Compound; Symmetry; System; Theory; Remark; Result
interstitial B at the Σ5 (310)[001] symmetric tilt grain boundary in θ-CuAl2; -; 2.2 solute atoms/nm²; r2SCAN; may include another fault beside the boundary; "shortest B–Al interatomic distance 2.11 Å; shortest B–Cu interatomic distance 2.20 Å; Bader charge of the B solute -3.01 e; expansion normal to the boundary relative to the clean boundary 0.12 Å"
magnesium aluminum oxide MgAl2O4; Fd-3m; spinel structure, shear on (111) along [-1-12], other stresses relaxed; r2SCAN; -; "shear stress (true) at 1.4% applied shear strain 1.13 GPa; shear stress (true) at 3.5% applied shear strain 2.91 GPa; shear stress (true) at 7% applied shear strain 6.06 GPa; shear stress (true) at 10.5% applied shear strain 9.36 GPa; shear stress (true) at 14% applied shear strain 12.6 GPa; shear stress (true) at 17.5% applied shear strain 15.6 GPa"
product complex of the gas-phase ligand exchange Ti(CH3CH(CH3)O)4 + Si2H6 → TiH(CH3CH(CH3)O)3 + CH3CH(CH3)OSiH2SiH3; -; spin-zero state; ωB97X-D3(BJ); -; "Ti–O separation for the bond that undergoes scission in the reaction 2.14 Å; MBO of the Ti–O bond that breaks in the reaction 0.29; Si–H separation for the bond that undergoes scission in the reaction 2.08 Å; MBO of the Si–H bond that breaks in the reaction 0.18; Ti–H distance (bond formed in the reaction) 1.75 Å; MBO(Ti–H) for the bond formed during the reaction 0.72"
reaction Mo((CH3)3CN)(N(CH3)2)* → Mo((CH3)3CN)* + N(CH3)2* on Mo/Si-terminated tetragonal MoSi2(110); -; -; optB88-vdW//rev-vdW-DF2; the same calculation in rev-vdW-DF2 missed its lab check; activation barrier relative to the adsorbed reactant 1.53 eV
SiO2-capped Si0.75Ge0.25(001) pseudomorphically strained to silicon; -; "Si dangling bond (backed by two Si and one Ge, a centre of the Pb family) (charge -1; 0.7 Å into the Si0.75Ge0.25 from the interface; nearest its centre are Si at 0.0 Å, Si at 2.3 Å and Si at 2.3 Å) in a stack"; PBEsol on HSE06 geometries; "atoms' shifts narrowly missed their lab check; one small model of the interface; the alloy is an ordered stand-in"; change in Si 2p binding energy on introducing the defect (initial-state model, single atom, higher in value of 2 kinds of site 4.2 Å from the defect centre) -0.28 eV
Sn; I4_1/amd; tI4 β-Sn-type structure, tension along [100] under uniaxial stress; r2SCAN; past the peak, where the crystal may have given way; ΔV/V0 at 5% tensile strain 1.4 %
α-cristobalite SiO2(101) with 4.9 single silanols per nm²; -; band of the O-H stretch of OH bonded to Si (one mode per cell) at the reacting site before the step O-SiMe3* + InMe3 → O-InMe2* + SiMe4 (earlier: SiMe3(NMe2) binds at O-H and loses NMe2 as HNMe2), 1.6 nm² cell; PBEsol; -; d_avg of the bonds involved in the stretching mode 0.975 Å
bare Ru(0001); -; "C atom (bonded to O and 2 C; one of 3 alike) of intact adsorbed Ru(acac)3, coverage 0.63 per nm²"; r2SCAN+rVV10; partly dissociated, with a bond stretched by over 18%; "r(C-O) 1.29 Å; shortest C–C bond length 1.40 Å; upper end of the C–C bond-length range 1.49 Å; z coordinate relative to the highest non-hydrogen atom of the slab without adsorbate 3.3 Å"
SiH3-GeH3 + ClO⁻ reaction in aqueous solution (Si–Ge bond oxidation, SiGe cluster model); -; oxidation in a single elementary step, 1 molar etchant, 3 more waters included explicitly; r2SCAN-D4/SMD//B3LYP-D4; this method missed its lab check; "ΔG of the reactant complex vs. separated reactants (25 °C) 26.3 kJ/mol; Gibbs energy of the transition state relative to the separated reactants (Si-O forms, Ge-O forms, Si-Ge breaks and O-Cl breaks, 25 °C) 31.8 kJ/mol; product-complex free energy at 25 °C, referenced to the free reactants -373.0 kJ/mol"
Nb-substituted BaZrO3 perovskite (2 Nb replacing Zr, 1 Ba vacancy, 8-f.u. cell); -; most stable configuration found, fully relaxed, R-3m symmetry, pseudocubic a ≤ b ≤ c; PBEsol; the same calculation in PBEsol on the r2SCAN+rVV10 structure missed its lab check; "electronic contribution to the permittivity along a 5.12; ion-clamped dielectric constant along b 5.12; optical dielectric constant along the c axis 5.12"
amorphous GaZnO_x (Ga/Zn = 1/2); -; Ga atom (bonded to 4 O at 1.82 to 1.86 Å) (the lower in coupling of 2 such), quenched, defect-free, sample ID 7; LAK on r2SCAN geometries; "such values missed their lab check; a learned potential made the glass"; ⁷¹Ga C_Q 9.0 MHz
inward hopping of H atoms at the stepped (211) facet of Ir; -; surface-to-subsurface absorption (depth ≤2.15 Å) of the weakest-bound H from a 15.1 nm⁻² layer (11 per cell), most stable site to most stable site, other adatoms kept on the surface, no tunneling correction; rev-vdW-DF2 + harmonic transition-state theory; "not checked against measurements; a lower route may have been missed"; "base-10 logarithm of the rate constant in s⁻¹ at 200 °C -1.6; base-10 logarithm of the rate constant in s⁻¹ at 300 °C 1.0; base-10 logarithm of the rate constant in s⁻¹ at 400 °C 2.8"
titanium silicide TiSi2; Cmcm; Ni diffusion via vacancies, substituting for Si, with an Si vacancy partner, cell setting a < c < b; r2SCAN; "not checked against measurements; activation energies built on it missed their lab check"; "barrier to migration parallel to the (010) plane 1.40 eV; upper bound on the migration barrier for three-dimensional diffusion 2.40 eV; highest saddle-point energy for solute jumps, relative to the most stable solute–vacancy pair 1.40 eV"
the gas-phase oxidative addition RuCl2(CO)2 + CH3OH → RuH(CH3O)Cl2(CO)2; -; -; ωB97X-D3(BJ); -; "ΔS_rxn at 298 K and 1 bar -166.2 J/(mol K); zero-point vibrational energy contribution to the heat of reaction -1.5 kJ/mol"
cubic Y2O3; Ia-3; Co on Y's site, charge +2, spin 3, on the Y site with 6 O at a mean 2.28 Å, about C1 symmetry, nucleus: O with 4 Y at 2.20 to 2.37 Å, 5.39 Å from the atom with the most spin; HSE06; a lower, rearranged state exists; "¹⁷O HFC principal value Aii (lowest in magnitude) -0.17 MHz; ¹⁷O HFC principal value Aii (second largest in magnitude) -0.33 MHz; ¹⁷O A-tensor eigenvalue of largest magnitude -5.43 MHz; core spin-polarisation contribution to A_iso(¹⁷O) 1.49 MHz"
bare hexagonal La2O3(0001); -; ordered monolayer of the sulfonic acid C8H18O3S (R-SO3H → RSO3* + H*, R = octyl, H* on a surface anion), 3.74 molecules per nm², 2 per cell; r2SCAN+rVV10 on rev-vdW-DF2 geometries; "this kind of calculation missed its lab check; such changes were mostly too negative; includes a rearrangement of the surface"; work function shift ΔΦ on coating (vacuum-level step, excluding band bending) -0.25 eV
amorphous InGaZnO_x (In/Ga/Zn molar ratio 5/1/3); -; "In atom (bonded to 5 O and 1 H; to 6 O without the defect; 2.08 Å from the defect) at an O vacancy holding two H (charge +2; as one H on metal and a hydroxyl; the missing O was bonded to 2 In, 1 Ga and 1 Zn; nearest metals In at 2.2 Å, Zn at 2.2 Å, In at 2.3 Å, Ga at 2.3 Å and In at 3.4 Å)"; HSE06 on r2SCAN geometries; "such values missed their lab check, which had only other elements; a learned potential made the glass"; C_Q(¹¹⁵In) 237 MHz
titanium silicide Ti5Si3; P6_3/mcm; Cd interstitial (Cd_i); optB86b-vdW on r2SCAN geometries; "not checked against measurements; it pushes an atom of Si off its site"; dissolution energy of Cd, referenced to bulk Cd 2.23 eV
amorphous InGaZnO_x (In/Ga/Zn molar ratio 2/1/2); -; "O atom (bonded to 1 In and 3 Zn; 3.93 Å from the defect) at an O vacancy (charge +2; the missing O was bonded to 1 In, 1 Ga and 2 Zn; nearest metals Ga at 2.1 Å, Zn at 2.4 Å, In at 2.6 Å, Zn at 2.8 Å and In at 3.1 Å)"; HSE06 on r2SCAN geometries; "such values missed their lab check; a learned potential made the glass; includes a lasting rearrangement of the glass"; ¹⁷O QCC (C_Q) -1.82 MHz
CH3OH* dissociation to CH2OH* and H* on Rh(111) with 1.9 preadsorbed methylcyclopentadienyl groups per nm²; -; lateral cell area: 1.57 nm²; optB88-vdW//rev-vdW-DF2; the same calculation in rev-vdW-DF2 missed its lab check on clean surfaces' barriers; "activation barrier relative to the adsorbed reactant 0.72 eV; activation energy of the reverse reaction from the separately adsorbed products 0.74 eV"
Ga2O3 in the amorphous phase; -; "Ga atom (bonded to 4 O; 3.34 Å from the defect) at an O vacancy (charge +2; the missing O was bonded to 3 Ga; nearest metals Ga at 1.9 Å, Ga at 2.4 Å, Ga at 2.7 Å, Ga at 3.0 Å and Ga at 3.2 Å)"; r2SCAN; "not checked against measurements; a learned potential made the glass; without the cell's charged background, about 0.2 eV higher per unit of positive charge; with the core hole its sign may differ"; "initial-state ΔBE(Ga 1s) vs. the Ga mean in the defect-free film 0.54 eV; change in the atom's initial-state Ga 1s binding energy on introducing the defect 0.38 eV"
amorphous InZnO_x (In/Zn = 2/1); -; Zn atom (bonded to 4 O at 1.96 to 2.03 Å), quenched, defect-free, sample ID 8; LAK on r2SCAN geometries; "such values missed their lab check; a learned potential made the glass"; C_Q(⁶⁷Zn) 12.1 MHz
cleavage of AlH2(CH3O)* into AlH(CH3O)* + H* on a D0₂₃ ZrAl3(110) slab terminated by Al; -; -; harmonic transition-state theory on rev-vdW-DF2; this method missed its lab check on barriers; "log10(kf/s⁻¹) at 200 °C 11.1; log10(kf/s⁻¹) at 300 °C 11.5; log10(kf/s⁻¹) at 400 °C 11.8; log₁₀(k_−1/s⁻¹), reverse step, per site with θ = 1 for each reacting adsorbate, T = 300 °C 12.0; log10 of the reactive sticking probability at 300 °C 0.0"
the gas-phase protolysis TaHCl4 + H2 → TaH2Cl3 + HCl; -; -; PW6B95-D3(BJ)//ωB97X-D3(BJ); "the same calculation in ωB97M-V missed its lab check on activation energies; the saddle lies below the separated products"; activation enthalpy at 298 K relative to the separated reactants on the singlet surface 136.9 kJ/mol
ferroelectric orthorhombic HfO2; -; Sc-for-Hf substitution (Sc_Hf), total magnetization (μB): 1 for q = 0, 0 for q = -1; HSE06; the same atoms are lower as another defect; "generalised configuration coordinate offset ΔQ between the 0 and -1 charge states 2.98 amu^½ Å; maximum atomic displacement between charge states 0 and -1 0.16 Å"
amorphous InGaZnO_x (In/Ga/Zn molar ratio 10/1/1); -; O atom (bonded to 4 In at 2.07 to 2.33 Å), quenched, defect-free, sample ID 6; r2SCAN with semicore states; "such values missed their lab check; a learned potential made the glass"; ¹⁷O QCC (C_Q) 1.62 MHz
α-Al2O3; -; pair made of a Cl-for-O substitution and a F-for-O substitution (Cl_O–F_O), charge -1, spin 1/2, about C1 symmetry, nucleus: Cl with 4 Al at 2.20 to 2.43 Å and 1 F at 2.37 Å, part of the defect, 2.43 Å from the atom with the most spin; PBEsol on HSE06 geometries; "this charge is never the stable one; the isotropic part lacks core polarization; in a test radical the isotropic part was over 25% off the all-electron value"; "³⁵Cl isotropic hyperfine coupling constant 18.8 MHz; b(³⁵Cl) (with A∥ = a + 2b) 1.47 MHz"
amorphous InGaZnO_x (In/Ga/Zn molar ratio 1/3/2); -; "O atom (neighbours Zn at 1.87 Å (which has 4 O), Zn at 1.97 Å (4 O), In at 2.03 Å (5 O); 3.18 Å from the defect) at an O vacancy (charge +2; the missing O was bonded to 2 In and 2 Zn; nearest metals In at 2.0 Å, In at 2.2 Å, Zn at 2.7 Å, Zn at 3.2 Å and Zn at 3.7 Å), 1 eV smearing, energy calibration from the experimental ZnO peak position"; LAK with a full core hole on r2SCAN geometries; "such values missed their lab check; a learned potential made the glass"; "O K-edge absorption onset at a cross section of 0.25 Mb 531.05 eV; spectral centroid Ec of the oxygen K-edge absorption in the range 528 to 548 eV 538.42 eV; O K-edge XANES peak energy (peak 1 of 4) 533.8 eV; E_peak (O K-edge XAS, 2nd of 4 peaks) 538.1 eV; hν at O K-edge XAS peak 3 of 4 542.0 eV; 4th peak energy in O K-XANES (of 4 peaks) 544.0 eV"
the second intermediate in the aqueous cleavage of the Si-C bond of SiF3-CF3 (a cluster model of a low-k film, as made or after a plasma) by F⁻; -; "3 further explicit waters, etchant at 1 mol/L, associative path; at this point: adduct"; B3LYP-D4/C-PCM; -; "Si–C distance to the leaving group 2.002 Å; new Si–O bond length 1.914 Å; angle between the newly formed bond and the leaving-group bond 86 degrees"
TiN; Fm-3m; (113) surface, unreconstructed, vicinal to Ti-ended (111), second lowest-energy edge termination in PBEsol at midway chemical potentials, whose least coordinated atom is Ti with 3 neighbours, with 0.33 more N atoms per period than the crystal and its terraces would have; LDA on rescaled PBEsol geometries; not checked against measurements; γ_surf (chemical potentials midway between the pure elements' limits) 3.24 J m-2
slab model of the orthorhombic Pca21 ZrO2 (100) surface (free-standing, 6 cation layers); -; polar axis c, 1×2 cell, bare, doped with 1 Nb for Zr and 1 N for O per 51 Å² cell, dopants in the middle layers; r2SCAN+rVV10; "not checked against measurements; the doped film is only metastable"; "mean doping-induced bond-vector change in cation layer 1 from the surface, averaged over both faces 0.03 Å; mean doping-induced bond-vector change in cation layer 2 from the surface, averaged over both faces 0.05 Å; mean doping-induced bond-vector change in cation layer 3 from the surface, averaged over both faces 0.07 Å"
aqueous complex formation ([Ge(H2O)4]^2+ + H2PO4^- = [Ge(H2PO4)(H2O)2]^+ + 2 H2O); -; ligand, in any protonation state: phosphate; r2SCAN-D4/SMD//B3LYP-D4 with 12 explicit outer waters; "the same calculation in ωB97M-V/SMD missed its lab check; the method's mean absolute error on like measurements is 2.9 log units"; log K for binding at 25 °C 4.1